First-principles data

orthorhombic Pr3OsO7(101) (Cmcm), terminated by O over O and O
functional: r2SCAN
mean surface energy: 1.11 J/m²
filled surface states above valence top: 0.53 eV
empty surface states below conduction bottom: 0.29 eV
mean tensile surface stress averaged over directions: 0.5 N/m

hexagonal Y5Ge3C(10-12) (P6_3/mcm), terminated by Ge over Y and, on the other side, terminated by C over Ge
functional: r2SCAN
mean surface energy: 1.03 J/m²
mean tensile surface stress averaged over directions: 0.0 N/m

Ba3Pt2O7 (Cc), (130) surface, ending in Ba over Ba3O2 and, on the other side, ending in Ba6O over 4 O
functional: r2SCAN
mean surface energy: 0.63 J/m²
mean tensile surface stress averaged over directions: 1.0 N/m

tetragonal GdNi4P2(110) (P4_2/mnm), terminated by Gd2P2 over 2 Ni and, on the other side, terminated by 2 Ni over 2 Ni and P
functional: r2SCAN
mean surface energy: 1.79 J/m²
mean tensile surface stress averaged over directions: 1.6 N/m

cubic Hf3SiO8(100) (P-43m), terminated by 2 O over HfSi and, on the other side, terminated by 2 O over 2 Hf
functional: r2SCAN
mean surface energy: 1.63 J/m²
filled surface states above valence top: 0.37 eV
empty surface states below conduction bottom: 0.32 eV
mean tensile surface stress averaged over directions: 6.2 N/m

tetragonal Sc3Zn5(101) (I4/mmm), terminated by Sc over Zn and Sc and, on the other side, terminated by Zn over Sc
functional: r2SCAN
mean surface energy: 1.52 J/m²
mean tensile surface stress averaged over directions: 1.8 N/m

monoclinic VNi4P16(100) (C2/c), terminated by 2 P over P and, on the other side, terminated by P over P and 2 Ni
functional: r2SCAN
mean surface energy: 0.91 J/m²
mean tensile surface stress averaged over directions: 2.2 N/m

cubic ordered ZnTe0.25Se0.75(110) (P-43m), terminated by Zn2Se2 over Zn2TeSe and, on the other side, terminated by Zn2TeSe over Zn2Se2
functional: r2SCAN+rVV10
mean surface energy: 0.49 J/m²
mean tensile surface stress averaged over directions: 0.4 N/m

tongbaite (chrome carbide), (001) face, terminated by Cr over Cr and C and, on the other side, terminated by C over Cr and Cr
functional: r2SCAN
mean surface energy: 2.32 J/m²
mean tensile surface stress averaged over directions: 0.3 N/m

hexagonal PuRu3B2(11-20) (P6/mmm), terminated by PuRuB2 over 2 Ru and, on the other side, terminated by 2 Ru over PuRuB2
functional: r2SCAN
mean surface energy: 2.38 J/m²
mean tensile surface stress averaged over directions: 0.8 N/m

monoclinic YSc2Te4(001) (C2/m), terminated by Sc over Te and, on the other side, terminated by Te over Y
functional: r2SCAN+rVV10
mean surface energy: 0.93 J/m²
mean tensile surface stress averaged over directions: 0.3 N/m

orthorhombic HgSnSe(111) (Cmme), terminated by Hg over Sn and, on the other side, terminated by Sn over Se
functional: r2SCAN+rVV10
mean surface energy: 0.45 J/m²
mean tensile surface stress averaged over directions: 0.1 N/m

tetragonal Ruddlesden–Popper La4310(103), terminated by O over NiO and, on the other side, terminated by NiO over O
functional: r2SCAN
mean surface energy: 1.38 J/m²
mean tensile surface stress averaged over directions: 1.0 N/m

cubic ZnBe3Se4(310) (P-43m), terminated by Zn (out of ZnBeSe2) over Se (out of Be2Se2), ZnBeSe (out of ZnBeSe2), BeSe2 (out of Be2Se2) and ZnBeSe2 and, on the other side, terminated by Be (out of Be2Se2) over Se (out of ZnBeSe2), Be2Se (out of Be2Se2), BeSe2 (out of ZnBeSe2) and Be2Se2
functional: r2SCAN
mean surface energy: 0.75 J/m²
empty surface states below conduction bottom: 0.36 eV
mean tensile surface stress averaged over directions: -0.2 N/m

cubic Mg3Mo2Al18(110) (Fd-3m), terminated by Mg2MoAl3 (out of Mg2MoAl4) over 3 Al and, on the other side, terminated by Al (out of Mg2MoAl4) over 3 Al
functional: r2SCAN
mean surface energy: 1.25 J/m²
mean tensile surface stress averaged over directions: 1.7 N/m

Heusler Ni2TiGa (Fm-3m), (100) surface, ending in TiGa over 2 Ni and, on the other side, ending in 2 Ni over TiGa
functional: r2SCAN
mean surface energy: 2.35 J/m²
mean tensile surface stress averaged over directions: 3.5 N/m